Computed values

rev-vdW-DF2 predicts that the band of the Hf-Cl stretch of Cl bonded to Hf (the higher in wavenumber of 2 such; one mode per cell) at the reacting site after the step N-H* + HfCl4 → N-HfCl3* + HCl on aminated monoclinic HfO2(001) covered with bridging NH2 (3.8 per nm²) and bridging OH (3.8 per nm²) (supercell cross-section 1.1 nm²) (remark: such values missed their lab check in r2SCAN+rVV10; the product may have lower forms) has a harmonic frequency ω of 354 cm-1. GGA-PBEsol gives the band of the bend of OH bonded to two Zn (mixed with the bend of OH bonded to Ga and In; the lower in wavenumber of 2 such; one mode per cell) at the reacting site before the step O-H* + O-SiH2(NEt2)* → (O)2SiH2* + HNEt2 (earlier: SiH2(NEt2)2 binds at O-H and loses NEt2 as HNEt2) on amorphous InGaZnO4 with 6.9 OH per nm² (1.2 nm² cell) (remark: such values missed their lab check in r2SCAN+rVV10; one small patch, and a learned potential made the glass) a harmonic frequency ω of 732 cm-1. r2SCAN+rVV10 predicts that the band of the umbrella of CH3 bonded to two Al (one mode per cell) at the reacting site after the step O-SiMe3* + Al2Me6 → O-Al2Me5* + SiMe4 (earlier: SiMe3(NMe2) binds at O-H and loses NMe2 as HNMe2) on α-cristobalite SiO2(101) surface with 4.9 single silanol groups per nm² (supercell cross-section 1.6 nm²) (remark: such values missed their lab check in r2SCAN+rVV10; the product may have lower forms) has a harmonic frequency ω of 933 cm-1 and a harmonic wavenumber after deuteration (H → D) of 733 cm-1. r2SCAN+rVV10 gives the band of the symmetric Ru-C stretch of CH2 bonded to C and three Ru (mixed with the skeletal bend at Ru bonded to C and 9 Ru; one mode per cell) at the reacting site before the step Et* → CH2=CH2* + H* (earlier: Et is adsorbed alone) on clean Ru(0001) (supercell cross-section 1.0 nm²) (remark: such values missed their lab check in r2SCAN+rVV10) a harmonic frequency ω of 359 cm-1 and a harmonic wavenumber after deuteration (H → D) of 338 cm-1. r²SCAN gives a silicon–hydrogen defect pair (Si_{La}–H_{i}) in hexagonal lanthanum(III) oxide [P-3m1] (charge -2, C1 symmetry, local vibrational mode: the 5th highest of 5, mainly a stretch of O-Si) (remark: its lab check passed, but had no case like this; the structure may be metastable in r2SCAN) a harmonic frequency ω of 673 cm-1, a harmonic wavenumber for ²⁸Si → ³⁰Si isotopic substitution at the Si atom of the defect of 665 cm-1 and a ¹⁸O-labelled mode wavenumber in the harmonic approximation (label replacing one ¹⁶O at 1.72 Å from the Si of the defect) of 653 cm-1. r²SCAN gives interstitial N in 3C-SiC [F-43m] (3C polytype, charge -1, C1 symmetry, local vibrational mode: the highest of 2) a harmonic frequency ω of 1368 cm-1, a ν̃_harm (¹⁴N → ¹⁵N at the defect's N) of 1338 cm-1 and an ω_harm (one ¹²C → ¹³C, 1.43 Å from defect N) of 1355 cm-1. r2SCAN+rVV10 gives a gain peak (mostly the Si-H stretch of SiH3 bonded to Si) in the infrared difference spectrum (after less before, reacting groups only, field normal to the surface, 20 cm-1 line width) of the step Si2H6(g) → Si2H5* + H* (at two bonded surface atoms (bare Si and bare Ge)) on Si(110) covered with hydrogen except at the reacting site (supercell cross-section 1.3 nm²) (remark: the product may have lower forms) a harmonic frequency ω of 2193 cm-1. r2SCAN+rVV10 gives the band of the antisymmetric N-C stretch of CH3 bonded to N (3 modes per cell) at the reacting site after the step O-H* + Hf(NMe2)4 → O-Hf(NMe2)3* + HNMe2 on β-Si3N4(0001) with 6.0 OH and 6.0 NH per nm² (1.5 nm² cell) (remark: such values missed their lab check in r2SCAN+rVV10; the product may have lower forms) an intensity-weighted average harmonic wavenumber of 1178 cm-1. r²SCAN predicts that an aluminum–beryllium defect pair (Al_{Ga}–Be_{i}) in wurtzite gallium(III) nitride (charge +2, Cs symmetry, local vibrational mode: the 3rd highest of 10 found about its light atoms) (remark: further local modes may be missing) has a harmonic frequency ω of 788 cm-1 and a harmonic LVM frequency for ¹⁵N instead of ¹⁴N at one nitrogen located 1.83 Å from the defect aluminum of 778 cm-1. r²SCAN predicts that a carbon–hydrogen defect pair (C_{As}–H_{i}) in zinc-blende aluminium arsenide (charge -2, C2v symmetry, local vibrational mode: the 11th highest of 14, mostly of atoms other than the defect's H and C, in a phonon gap) (remark: its lab check passed, but had no case like this) has a harmonic frequency ω of 284 cm-1. GGA-PBEsol gives the band of the Al-O stretch of O bonded to three Al and Hf (mixed with the Al-O stretch of OH bonded to Al; one mode per cell) at the reacting site after the step O-H* + HfCl4 → O-HfCl3* + HCl on hydroxylated α-Al2O3(1-102) slab bearing 4.1 terminal and 4.1 bridged OH per square nanometer of surface (supercell cross-section 1.2 nm²) (remark: such values missed their lab check in r2SCAN+rVV10; the product may have lower forms; less sure, as it couples to atoms that were held) a harmonic frequency ω of 631 cm-1. r²SCAN predicts that Be on B's site next to interstitial H in h-BN [P63/mmc] (at the measured lattice, charge 0, Cs symmetry, local vibrational mode: the only one, mainly a stretch of N-H) has a harmonic frequency ω of 3301 cm-1, a harmonic frequency with the defect's H replaced by D of 2409 cm-1 and a harmonic LVM frequency for ¹⁵N instead of ¹⁴N at one nitrogen located 1.03 Å from the defect hydrogen of 3294 cm-1. r2SCAN+rVV10 predicts that the band of the antisymmetric Ga-O stretch of OH bonded to two Ga (mixed with the Ga-O stretch of OH bonded to Ga; 8 modes per cell) on hydroxylated (010) β-Ga2O3 (OH coverage: 5.8 nm⁻² terminal, 5.8 nm⁻² bridging) (supercell cross-section 1.4 nm²) (remark: such values missed their lab check in r2SCAN+rVV10; noisy force constants; less sure, as it couples to atoms that were held) has an intensity-weighted average harmonic wavenumber of 591 cm-1 and a harmonic wavenumber after deuteration (H → D) of 569 cm-1. PBEsol at r2SCAN's lattice gives a calcium–nitrogen defect pair (CaZr–NO) in monoclinic zirconium oxide [P2_1/c] (charge +3, at a 3-fold site of O, C1 symmetry, local vibrational mode: the highest of 3, mainly a stretch of O-N) (remark: its lab check passed, but had no case like this; the structure may be metastable in r2SCAN) a harmonic frequency ω of 1365 cm-1. r2SCAN+rVV10 gives the band of the torsion of SH bonded to Ge (one mode per cell) at the reacting site before the step S-H* + HfCl4 → S-HfCl3* + HCl on Ge(100)-2×1 saturated with one SH and one H per dimer (SH groups aligned on one side of the row) (supercell cross-section 1.3 nm²) a harmonic frequency ω of 307 cm-1 and a harmonic wavenumber after deuteration (H → D) of 222 cm-1. r²SCAN predicts that a silicon–silicon defect pair (SiHf–SiHf) in ordered Hf0.5Zr0.5O2 [Pc] (polar orthorhombic phase, Hf and Zr in alternate (001) planes, charge 0, C1 symmetry, local vibrational mode: the 3rd highest of 3 found about its light atoms, mostly of atoms other than the defect's Si and Si) (remark: its lab check passed, but had no case like this; may lie within the host's longitudinal optical band) has a harmonic frequency ω of 793 cm-1 and a vibrational wavenumber in the harmonic approximation using a cell with 96 sites and a single k point of 806 cm-1. PBEsol at r2SCAN's lattice gives an indium–nitrogen defect pair (InZn–NSe) in sphalerite zinc(II) selenide (charge 0, C3v symmetry, local vibrational mode: the highest of 2, mainly a stretch of In-N) a vibrational wavenumber in the harmonic approximation using a cell with 64 sites and a single k point of 519 cm-1. HSE06 at r2SCAN's lattice predicts that interstitial H in tetragonal SrTiO3 [I4/mcm] (charge +1, C1 but nearly C2v symmetry, local vibrational mode: the 2nd highest of 2, a bend or wag of H across its bond to O) (remark: the perfect host has unstable modes in r2SCAN) has a harmonic frequency ω of 966 cm-1. r2SCAN+rVV10 predicts that the band of the symmetric Si-C stretch of CH3 bonded to Si (one mode per cell) at the reacting site after the step SiMe3Cl → SiMe3* + Cl* on bare (100) facet of TiN (supercell cross-section 1.2 nm²) (remark: such values missed their lab check in r2SCAN+rVV10; the product may have lower forms) has a harmonic frequency ω of 609 cm-1 and a harmonic wavenumber after deuteration (H → D) of 556 cm-1. RPBE at r2SCAN's lattice gives a phosphorus–sulfur defect pair (PIn–SP) in zinc-blende indium(III) phosphide [F-43m] (charge +1, C3v symmetry, local vibrational mode: the 2nd highest of 6 found about its light atoms) (remark: further local modes may be missing) a vibrational wavenumber in the harmonic approximation using a cell with 64 sites and a single k point of 365 cm-1. r2SCAN+rVV10 gives the band of the N-N stretch of NH2 bonded to Mo and N (mixed with the wag of NH2 bonded to Mo and N; one mode per cell) at the reacting site after the step N2H4 → NHNH2* + H* (N2H4 dissociates at a bond to H) on Mo(110) covered by half a monolayer of O in 3-fold hollow sites with (2×1) periodicity (supercell cross-section 1.1 nm²) (remark: such values missed their lab check in r2SCAN+rVV10; the product may have lower forms) a harmonic frequency ω of 1001 cm-1. HSE06 at r2SCAN's lattice predicts that Ca on Y's site next to Si on Y's site in cubic Y2O3 [Ia-3] (charge 0, C1 symmetry, local vibrational mode: the 3rd highest of 4, mainly a stretch of O-Si) (remark: its lab check passed, but had no case like this) has a harmonic frequency ω of 764 cm-1. HSE06 at r2SCAN's lattice gives a vacancy–hydrogen defect pair (V_{N}–H_{i}) in wurtzite aluminium nitride [P6_3mc] (charge -2, Cs symmetry, local vibrational mode: the 3rd highest of 3) a harmonic frequency ω of 1172 cm-1. r²SCAN predicts that a magnesium–hydrogen defect pair (Mg_{Al}–H_{i}) in rhombohedral lanthanum aluminum oxide [R-3c] (charge 0, C1 symmetry, local vibrational mode: the 4th highest of 4, mostly of atoms other than the defect's H and Mg) (remark: its lab check passed, but had no case like this; may depend on the cell's size and k-points; may lie within the host's longitudinal optical band) has a harmonic frequency ω of 786 cm-1 and a harmonic frequency with ²⁶Mg replacing ²⁴Mg at the defect's Mg site of 785 cm-1. GGA-PBEsol gives the band of the rock of CH3 bonded to Si (the 3rd highest in wavenumber of 3 such; one mode per cell) at the reacting site after the step SiMe3* → SiMe2* + Me* (earlier: SiMe3(NMe2) dissociates at its bond to NMe2) on clean Ir(111) (supercell cross-section 1.0 nm²) (remark: such values missed their lab check in r2SCAN+rVV10; the product may have lower forms) a harmonic frequency ω of 667 cm-1. HSE06 at r2SCAN's lattice gives an oxygen–oxygen defect pair (O_{i}–O_{i}) in zinc-blende Si0.5Ge0.5 (an ordered alloy, charge 0, Cs symmetry, local vibrational mode: the 2nd highest of 7, mainly a stretch of Si-O) a vibrational wavenumber in the harmonic approximation using a cell with 64 sites and a single k point of 950 cm-1.